Calculated properties

Rh(EtCp)(chd)/O3 thermal ALD process for Rh on Rh(100), doses: 10 Pa for 2 s then 100 Pa for 10 s, with 5 s purges, chd: 1,3-cyclohexadiene by a mean-field microkinetic model on rev-vdW-DF2 (worse than guessing on published processes) (remark: this model missed its lab check; the model has no sink for the precursor's carbon, so any that stays limits growth; no sign that the precursor is stable; saturation is unsure, as dense layers rebuild the surface; the precursor may go on decomposing, so the real window may end far lower; the film may be impure) -> ALD process window, max. temperature (50–400 °C scanned) 400 °C
thermal ALD of Ru on Ru(10-11) using Ru(DMPD)(EtCp) followed by O2, doses: 10 Pa for 2 s then 100 Pa for 10 s, with 5 s purges, dmpd: 2,4-dimethylpentadienyl by a mean-field microkinetic model on rev-vdW-DF2 (worse than guessing on published processes) (remark: this model missed its lab check; the model has no sink for the precursor's carbon, so any that stays limits growth; no sign that the precursor is stable; saturation is unsure, as dense layers rebuild the surface; rests on which adsorbates are assumed to crowd each other; the precursor may go on decomposing, so the real window may end far lower; the film may be impure) -> ALD process window, max. temperature (50–400 °C scanned) 400 °C
thermal ALD of Ni on Ni(111) from Ni(CO)4, then O3, doses: 10 Pa for 2 s then 100 Pa for 10 s, with 5 s purges by a mean-field microkinetic model on r2SCAN+rVV10//rev-vdW-DF2 (worse than guessing on published processes) (remark: this model missed its lab check; the growth of metal is probably false, as such processes give oxides; the model has no sink for the precursor's carbon, so any that stays limits growth; no sign that the precursor is stable; saturation is unsure, as dense layers rebuild the surface) -> ALD process window, max. temperature (50–400 °C scanned) 100 °C
Ir(cod)Cp/purge/H2/purge cycle for thermal ALD of Ir on Ir(211), doses: 10 Pa for 2 s then 100 Pa for 10 s, with 5 s purges, cod: 1,5-cyclooctadiene by a mean-field microkinetic model on RPBE//rev-vdW-DF2 (worse than guessing on published processes) (remark: this model missed its lab check; every site acts as a step edge in the model; the precursor already loosens a ligand as it lands; the model has no sink for the precursor's carbon, so any that stays limits growth; no sign that the precursor is stable) -> ALD process window, max. temperature (50–400 °C scanned) 400 °C